{"formula": "a-InGaZnO₄ at a low density of 5.53 g/cm³", "case": "In atom (neighbours O at 2.08, 2.09, 2.17, 2.18 and 2.23 Å; nearest metal Ga at 2.96 Å; 4.73 Å from the defect) at an O vacancy holding one H (charge 0; as H on metal; the missing O was bonded to 3 In and 1 Ga; nearest metals In at 1.9 Å, Zn at 2.1 Å, In at 2.3 Å, Ga at 3.0 Å and Ga at 3.5 Å)", "xc": "LAK on r2SCAN geometries", "remark": "a learned potential made the glass; this form is never the stable one in HSE06", "s-like net spin within the atom's PAW radius [electrons]": 0.004, "p-orbital spin population in the atom's PAW sphere [electrons]": 0.001, "d-orbital spin population in the atom's PAW sphere [electrons]": 0.000}